Calculated properties

CaH2 in P42/nmc, at 16 GPa
functional: r2SCAN+D3(BJ)
remark: doubtful: it includes the strain energy of another functional's geometry
relative enthalpy ΔH vs. the P42/mnm polymorph: -259.4 meV per atom